hexagonal H6 La1 O6 Y1 in P$\bar{6}$, No. 174, neutral vacant H site (Va$_{\mathrm{H}}$) (site 2 of 2), supercell of 28 atoms by mBJ -> net spin moment of the cell 1 μB, largest spin moment on one atom 0.765 μB